Simulation summary

Compound, Space group, Method, Formation energy per atom [eV per atom]
ZrSnO4, I41/a, RPA@r2SCAN, -2.7